DFT results

Mg2SiS4 (space group No. 31)
functional: r2SCAN meta-GGA
net magnetization: 0.00 μB/atom

GaZnY (space group No. 194)
functional: r2SCAN meta-GGA
net magnetization: 0.00 μB/atom